Calculated properties

Within revPBE, InGaScAlO6 in Cm is found to have a formation energy referenced to the Cm phases of InGaAl2O6 and InGaSc2O6 of -39.68 meV atom⁻¹.